crystal & space group & case & functional & remark & result \\
\hline
GeBi2Se4 & - & nanosheet & HSE & doubtful & electron affinity (EA) 4.71 eV \\
monoclinic ScSbSTe2 & No. 8 & - & GGA-PBEsol & - & ⟨d⟩ from the Sc site to its 6 NNs 2.917 angstrom \\